Computed values

Crystal, Symmetry, Functional, Real permittivity ε′ at 633 nm, Imaginary relative permittivity (2nk) at 633 nm
Hf2Zn3Al, Fmmm, r2SCAN meta-GGA, 3.0, 17